Simulation summary

formula & symmetry & theory & remark & E$_{form}$ [eV per atom] \\
\hline
Ru5Co7 & P-6m2 & PBEsol & doubtful & 0.11 \\
TiTe & Pnma, No. 62 & r2SCAN+rVV10 & doubtful: it includes the strain energy of another functional's geometry & -0.80 \\